r²SCAN+rVV10 predicts that the reaction B-O + HCl → B-Cl + H-O of one molecule with one B-O bond in borophosphosilicate glass with three B and two P to 14 Si (modelled as Si28B6P4O75) (at one 1.35 Å bond picked for a low product, with the attacked B bonded to 3 O, and the leaving O to 1 B and 1 Si at an angle of 134° to the bond, in the product) (remark: the glass is a bond-switching model; the attacked bond doesn't fully break) has a q_Bader(attacked B) of 2.37 e, a Bader charge on the leaving O atom of -1.54 e, a Bader charge on the Cl atom of the molecule of -0.73 e and a transferred-H Bader charge of 0.70 e.
BEEF-vdW on rev-vdW-DF2 geometries gives an ordered monolayer of the aminosilane C15H35NOSi (O-H* + R-SiMe2(NMe2) → O-SiMe2R* + HNMe2, R = 11-hydroxyundecyl) on silanol-terminated alpha-quartz SiO2(0001) (9.7 OH nm⁻², all geminal) (packing density 1.95 molecules/nm², 2 per supercell) (remark: this kind of calculation missed its lab check; such changes were mostly too negative) a work function change upon coating (vacuum level shift, no band bending) of -0.68 eV.
ωB97M-V//ωB97X-D3(BJ) predicts that the dissociative ionization channel e⁻ + As(SiH3)2 → As(SiH3)⁺ + SiH3 + 2e⁻ (gas phase, rearranged cation) (remark: not checked against measurements) has a thermochemical onset at 0 K of 10.91 eV.
RPA+rSE@PBEsol//r²SCAN+rVV10 predicts that SiMe3Cl adsorbed on Si(111), with one H on each top Si atom (coverage 0.87 per nm², intact) (remark: not checked against measurements) has an adsorption energy, negative when adsorption is favourable of -0.27 eV.
r²SCAN ΔSCF on r²SCAN+rVV10 geometries predicts that a C atom (bonded to H, 2 C and Ru, and to Ru of the surface; one of 2 alike) of intact adsorbed RuCp2 on bare Ru(0001) (coverage 0.99 per nm²) (remark: not checked against measurements; partly dissociated, with a bond stretched by over 18%; at best metastable, as a reacted form is lower) has a C 1s XPS chemical shift vs. C bonded to H, 2 C and Ru in RuCp2 vapor with the work function of the adsorbate-free surface added of -0.49 eV, an initial-state part of the C 1s shift (relative to C bonded to H, 2 C and Ru in gaseous RuCp2, after adding the adsorbate-free surface's work function) of 2.52 eV and a final-state (screening) part of the C 1s shift (relative to C bonded to H, 2 C and Ru in gaseous RuCp2, after adding the adsorbate-free surface's work function) of -3.01 eV.
ωB97M-V//ωB97X-D3(BJ) gives the gas-phase ion-pair formation e⁻ + SeH(OiPr) → SeH⁻ + OiPr⁺ (rearranged) + e⁻ (remark: not checked against measurements) a thermochemical onset at 0 K of 5.64 eV.
harmonic transition-state theory on optB88-vdW//rev-vdW-DF2 predicts that bond scission in adsorbed SiH3OC(CH3)(CHC(CH3)(O)) yielding the adsorbates SiH2OC(CH3)(CHC(CH3)(O)) and H on the Si-terminated (011) facet of PtSi (cell edges b < a < c) (remark: the same calculation in rev-vdW-DF2 missed its lab check on barriers) has a log₁₀(k_−1/s⁻¹), reverse step, per site with θ = 1 for each reacting adsorbate, T = 300 °C of 1.6 and a log10 of the reaction probability per incident gas molecule at 300 °C of 0.0.
r²SCAN gives an O atom (bonded to 4 In; 2.98 Å from the defect) at an O vacancy holding one H (charge +1; as H on metal; the missing O was bonded to 1 In and 2 Ga; nearest metals Ga at 2.1 Å, In at 2.3 Å, Ga at 2.7 Å, Ga at 3.3 Å and In at 3.5 Å) in a-In-Ga-O (cation ratio In:Ga = 3:1) (remark: such values missed their lab check; a learned potential made the glass) a C_Q(¹⁷O) of 3.64 MHz and a ηQ of 0.58.